First-principles data

- interstitial C at the coincidence interface of tetragonal MoSi2(110) with O-terminated α-quartz SiO2(0001), energetically preferred interstitial site, solute coverage of one atom per 1.59 nm², surface unit cells matched 9:7, relative rotation 19°, 4.4% and 4% strain on SiO2: r²SCAN (remark: not checked against measurements; an idealized interface, with no sites tried inside the SiO2; the partner has distorted) segregation energy from an interstitial site in bulk MoSi2 (negative if bound) -4.53 eV
- cluster of 3 Rh atoms on Si(111) with each top Si atom bonded to one CH3, lowest-lying isomer found, unreacted with the support: rev-vdW-DF2 (remark: the same calculation in r2SCAN+rVV10 missed its lab check; may include a change of the surface itself; an atom lies within the surface; the lowest form lies wholly beneath the top layer; the flat form may be barely stable, or a saddle; the flat form isn't level) binding energy per atom against isolated adatoms (positive if bound) 0.67 eV, energy to detach one atom as an isolated adatom 1.31 eV, energy per atom relative to the bulk metal 0.53 eV, binding energy per atom against free atoms (positive if bound) 5.58 eV
- gallium(III) arsenide (F-43m), periodically ordered alloy containing 1 Se_As per 8 As lattice sites, cell formula Ga8As7Se, SG F-43m, charge 0, tensile axis [111], other σ_ij = 0: r²SCAN distance between the Ga-Se neighbours that the load stretches most (at 0% tensile strain) 2.561 Å, distance between the Ga-Se neighbours that the load stretches most (at 1% tensile strain) 2.573 Å, distance between the Ga-Se neighbours that the load stretches most (at 2.5% tensile strain) 2.600 Å, distance between the Ga-Se neighbours that the load stretches most (at 5% tensile strain) 2.656 Å, distance between the Ga-Se neighbours that the load stretches most (at 7.5% tensile strain) 2.728 Å, distance between the Ga-Se neighbours that the load stretches most (at 10% tensile strain) 2.826 Å
- hydroxylated wurtzite ZnO(10-10) with 3.0 on-top OH, 3.0 μ-OH and 3.0 H2O per square nanometre, surface O atom (bonded to Mo of the adsorbate; accepting an H bond from O; 2.0 Å above the adsorbate-free surface's top heavy atom) beside reacted MoF6 (turned into F6MoO (with O from the slab, on Zn)), at a coverage of 0.75/nm²: r2SCAN+rVV10 (remark: other products may be lower) bond length O-Mo (to the adsorbate) 1.68 Å, hydrogen-bond length from H to its acceptor (accepted from O) 1.86 Å
- isolated Cu adatom on 2 ML of pseudomorphic Ni on Ru(0001): PBEsol (remark: the adatom is metastable, as it's lower once it enters or rearranges the surface; it's partly embedded in the top layer; the added element's arrangement is assumed) energy change on exchange with a surface atom -0.098 eV
- reaction MoO2(acac)2(g) + 3 BH3(g) → Mo(s) + 2 CH2CCHCCH(g) + 3 BH2OH(g) + 3 H2O(g), acac: acetylacetonate: ωB97M(2) with measured sublimation enthalpies (remark: the same calculation in ωB97M-V missed its lab check) reaction enthalpy at 298 K 3.22 eV
- reaction AlCl* + H* → Al* + HCl* on Al-terminated D023-ZrAl3(110): harmonic transition-state theory on r2SCAN+rVV10//rev-vdW-DF2 (remark: the same calculation in rev-vdW-DF2 missed its lab check on barriers; only an estimate, as no saddle converged) log10 of the forward rate constant in s⁻¹ (200 °C, per site at unit coverages) -8.2, log10 of the forward rate constant in s⁻¹ (300 °C, per site at unit coverages) -4.3, log10 of the forward rate constant in s⁻¹ (400 °C, per site at unit coverages) -1.6, log10 of the backward rate constant in s⁻¹ (300 °C, per site at unit coverages) 9.3
- the reaction Al(CH3)I* → Al(CH3)* + I* on Al/Cu-terminated η2-CuAl(001) (axes b < c < a): rev-vdW-DF2 (remark: the saddle has no imaginary mode on a rigid slab) Al-I distance in the transition state (breaking bond) 3.42 Å, zero-point correction to the forward barrier -0.01 eV
- low-density amorphous InGaZnO4 (5.24 g/cm³), Zn atom (neighbours O at 1.92, 1.92 and 1.96 Å; nearest metal Ga at 2.66 Å; 2.22 Å from the defect) at an O vacancy holding one H (charge 0; as H on metal; the missing O was bonded to 2 In and 2 Zn; nearest metals In at 2.0 Å, Zn at 2.2 Å, Zn at 2.2 Å, In at 2.2 Å and Ga at 2.7 Å): HSE06 on r2SCAN geometries (remark: not checked against measurements; a learned potential made the glass; it may ionize in a larger cell; the isotropic part lacks core polarization; this form is never the stable one in HSE06) isotropic ⁶⁷Zn hyperfine coupling 167 MHz, principal ⁶⁷Zn hyperfine value (smallest in size) 152 MHz, principal ⁶⁷Zn hyperfine value (middle in size) 164 MHz, principal ⁶⁷Zn hyperfine value (largest in size) 185 MHz
- amorphous Ga-Zn-O with Ga:Zn = 5:1, O atom (of a hydroxyl; neighbours Ga at 2.02 Å (which has 5 O), Ga at 2.04 Å (5 O); H at 0.967 Å; 0.97 Å from the defect) at interstitial H (charge -1; as a hydroxyl; nearest metals Ga at 2.4 Å, Ga at 2.5 Å, Ga at 2.9 Å, Ga at 3.0 Å and Ga at 3.2 Å): LAK ΔSCF on r2SCAN geometries (remark: a learned potential made the glass; metals trap two of the electrons; includes a lasting rearrangement of the glass; without the cell's charged background, about 0.2 eV higher per unit of positive charge) core-level O 1s binding-energy shift (relative to its element's mean in the defect-free film) 0.55 eV
- theta-aluminium oxide, vacancy-fluorine pair (VO–FO), charge 0, spin 1/2, on the O site with 3 Al at a mean 1.83 Å and the O site with 3 Al at a mean 1.79 Å, about C1 symmetry, nucleus: Al with 5 O at 1.88 to 2.04 Å, 2.84 Å from the atom with the most spin: r2SCAN on HSE06 geometries quadrupole coupling eQVzz/h of ²⁷Al -5.28 MHz, net spin on the atom (in its Voronoi cell) 0.249 electrons
- α-quartz SiO2(0001) with 9.7 geminal silanols per nm², band of the Si-O stretch of OH bonded to Si (mixed with the bend of OH bonded to Si; motion of the slab's own bonds; the lower in wavenumber of 2 such; one mode per cell) at the reacting site after the step O-H* + HfCl4 → O-HfCl3* + HCl, computational cell 1.4 nm² in area: r2SCAN+rVV10 (remark: the product may have lower forms) mean length of the stretching bonds 1.636 Å, Cartesian force constant between the bond's two atoms (along the bond) 24.9 eV/Å²